We ran optB88-vdW//r2SCAN+rVV10 on HCOOH adsorbed on amorphous SiO2 surface bearing 4.1 OH groups per nm² (1.45 nm² cell) (remark: not checked against measurements; one patch of a glass that a learned potential made; the slab has a lower form) and found that its molecular adsorption energy (negative if bound) is -0.94 eV.